DFT results

At the GAM level, a Hf atom occupying a Ta lattice site (15-fold site) in orthorhombic Ta₃GaC [Cmcm] (1 out of 18) (remark: doubtful: it includes the strain energy of another functional's geometry) shows a substitution energy E_sub of -0.14 eV. At the r2SCAN+rVV10 level, a neutral Ca vacancy in CaSnBr4 [C2/m] (36-atom cell, from the pure elements) shows an E_form of 6.42 eV. According to HSE06, monoclinic Ga₂Si₂O₇ [C2/m] has a lattice parameter a of 6.262 Å, a unit-cell edge length b of 8.088 Å, a c lattice constant of 4.669 Å, a ρ of 4.473 g cm⁻³, a mean nearest-neighbor separation of 1.673 Å and a lattice parameter β (conventional cell) of 105.0 °. According to PBEsol+DMFT, tetragonal RuIrCu [P4/nmm] has a largest local d moment surviving at long times in the paramagnet of 0.083 μ_B, a largest equal-time local magnetic moment of any d shell of 1.588 μ_B and a m*/m_band of 1.082. At the PBEsol level, tetragonal Sn₃Ge₂Si [I4̄m2] shows a mean atomic volume of 28.0 Å3/atom. According to MS2, Mg substituting for Nb in rhombohedral KNbO3 [R3m] (25% Mg) has a total spin magnetic moment of the cell of 3 μ_B and a maximum site-projected spin moment of 0.690 μ_B. According to rVV10, tetragonal Ca₂HFCl₂ [P4̄m2] has a mean atomic volume of 17.0 Å3/atom. According to PET-OMat-S (machine-learned potential), monoclinic Cs₂BaCd₂S₄ [C2/m] has a mean atomic volume of 33.5 Å3/atom. At the vdW-DF3-opt1 level, a neutral Rh vacancy in Mg2TiRh4In [P4/mmm] (32-atom cell, from the pure elements) (remark: doubtful: it includes the strain energy of another functional's geometry) shows an E_form of 1.87 eV. According to PBEsol, the (101̄0) surface plane of hexagonal MgAl₂B₆ [P6/mmm] (d_slab = 4.5 Å) has a surface energy σ of 2.94 J/m^2. At the PET-OMat-S (machine-learned potential) level, monoclinic Co₃NiGe₈ [C2] shows a compression modulus of 119 GPa. At the PET-OMat-S (machine-learned potential) level, a neutral Al-on-Si antisite in LaAl2Si2 [P-3m1] (45-atom cell, from the pure elements) shows an E_form of 0.83 eV. At the r2SCAN level, In substituting for Mo in CrV2MoO6 [R3] (1 in 4) (remark: not the ground state; doubtful: the cell may not be fully relaxed) shows a calculated HOMO-LUMO energy gap ΔEHL of 0.157 eV. According to r2SCAN, a neutral Hf vacancy in Hf2RuAl3 [R-3m] (24-atom cell) has an electronic density of states near the Fermi level (within about 0.4 eV) of 0.655 states/eV per atom. At the HSE06 level, a Mg atom occupying a Bi lattice site (site 1 of 2) in rhombohedral Ge₂Bi₂Te₅ [R3m] (Mg doping level: 25%) shows a calculated HOMO-LUMO energy gap ΔEHL of 0.000 eV. At the HSE06 level, a slab model of the (101̄1) surface of Ba₂Sr₇ (thickness ≈ 10 Å, indexed as {811} in the underlying cubic cell) (remark: doubtful: this k-mesh is coarse for a metal) shows an electron work function of 2.45 eV. According to PBEsol, orthorhombic Li₃Bi (trilithium bismuthide) [Cmcm] has a mean atomic volume of 20.5 Å3/atom. At the HSE06 level, the (100) surface of MgAuCu2 [I4/mmm] (3.9 Å film) shows an electronic density of states near the Fermi level (within about 0.2 eV) of 0.356 states/eV per atom. According to mBEEF, the (1 1 0) surface plane of tetragonal Ni₄CuAl₃ [P4/mmm] (d_slab = 10.2 Å) (remark: doubtful: it includes the strain energy of another functional's geometry) has a surface energy σ of 1.80 J/m^2. According to HSE06, YLu2Sc3Pd6 [Immm] has an electronic density of states near the Fermi level (within about 0.4 eV) of 0.501 states/eV per atom and an YScPd₂–LuScPd₂ mixing energy (Fm3̄m endmembers as reference) of 0.607 meV per atom. According to HSE06, a neutral P-on-As antisite defect (site 1 of 3) in monoclinic Al₆PAs₃Sb₂ [Pm] (cell size N_atoms = 24) has a calculated largest gap near EF of 1.435 eV and a calculated HOMO-LUMO energy gap ΔEHL of 1.435 eV. According to HSE06+D3, triclinic Hg₃AsPCl₂ [P1] has a calculated band gap of 1.67 eV. At the HSE06 level, a Zr atom occupying a Nb lattice site (4-fold site) in orthorhombic NaNb₃O₈ (sodium triniobate) [Pmmn] (1 out of 12) shows a calculated largest gap near EF of 2.241 eV, a calculated HOMO-LUMO energy gap ΔEHL of 1.769 eV, a total spin magnetic moment of the cell of 1 μ_B and a maximum site-projected spin moment of 0.460 μ_B. At the HSE06 level, the (100) surface of Pd3Sn [I4/mmm] (6.1 Å film) shows a calculated band gap of 0.00 eV. At the HSEsol level, a Co atom occupying a Pd lattice site in tetragonal PdNi₄AlP [P4/mmm] (1 out of 4) (remark: doubtful: the average over energy may be far from the value at the Fermi level itself, and can even change the other way) shows an electronic density of states near the Fermi level (within about 0.4 eV) of 0.174 states/eV per atom. At the PBEsol level, a Ni atom occupying a Co lattice site in monoclinic La₃Co₂Sn₇ [P2/m] (1 out of 4) shows a lattice parameter a of 4.578 Å, a unit-cell edge length b of 4.564 Å, a c lattice constant of 13.89 Å, an average of the 5 shortest interatomic distances from the doping site of 2.515 Å and a change in cell volume per atom of 0.119 %. According to PBEsol, the (001) surface of YSc2Te4 [C2/m] (12.8 Å film) has an electron work function of 4.77 eV. According to PBEsol, a neutral Ti-on-Pd antisite defect in orthorhombic Ti₂Pd₂InSb [Fdd2] (cell size N_atoms = 24) (remark: doubtful: the moment doesn't fit the electron count, so bands are partly filled on this k-mesh) has a total spin magnetic moment of the cell of 4.138 μ_B and a maximum site-projected spin moment of 1.128 μ_B. At the r2SCAN level, the neutral Cu vacancy (site 4 of 5) in trigonal Au₃Cu₅Sn₈ [P3m1] (48-site supercell, all Δμ = 0 relative to the elemental phases) shows an E_form of 0.40 eV. According to PBEsol, the (101̄0) surface plane of hexagonal Ti₂RuAl₃ [P6₃/mmc] (d_slab = 13.2 Å) has an electron work function of 3.98 eV. At the PBEsol level, a Sb atom occupying a Ge lattice site (4-fold site) in monoclinic MgGe₂O₅ [C2/c] (1 out of 8) shows a total spin magnetic moment of the cell of 0.926 μ_B and a maximum site-projected spin moment of 0.162 μ_B. At the r2SCAN level, the neutral Zr vacancy (8-fold site) in hexagonal Zr₅ZnSb₃ [P6₃/mcm] (36-site supercell, all Δμ = 0 relative to the elemental phases) shows an E_form of 1.69 eV.